First-principles data

1. CrSCl in Pmmn: HSE06 calculated band gap 1.88 eV
2. YRa₂O₃Cl in P4/nmm: HSE06 calculated band gap 4.82 eV
3. HfCs₂Te₃O₁₂ in R3̄m: r2SCAN calculated band gap 2.34 eV
4. ZrOS in P213: HSE06 calculated band gap 3.54 eV